Simulation summary

crystal & symmetry & case & functional & shortest Cu–Cu distance [Å] & shortest Cu–Al distance [Å] & shortest Al–Al distance [Å] \\
\hline
AlCu & #12 & randomly placed Cu vacancies, 24% of Cu sites, equivalent to 12.0 per 100 total lattice sites & GGA-PBEsol & 2.42 & 2.32 & 2.61 \\
Al2Cu & #140 & randomly placed Al atoms on Cu sites, 36% of Cu sites, equivalent to 11.9 per 100 total lattice sites & GGA-PBEsol & 2.44 & 2.39 & 2.52 \\